Calculated properties

a regular Al-O bond near the interface of Al2SiO5 on GaN(0001), 1.1 Å into the amorphous Al2SiO5 from interface 2, the N face, (000-1), of GaN against Al2SiO5, total charge 0, reaction: Al-O + H2 → Al-H + H-O by HISS + transition-state theory with a kT/h prefactor (remark: one path at one site in one model; the bonds that change differ from those named; the products have a lower arrangement; not checked against measurements) -> log10 of the backward rate constant in s⁻¹, including ZPE correction, at 125 °C 5.5, log10 of the backward rate constant in s⁻¹, including ZPE correction, at 400 °C 8.7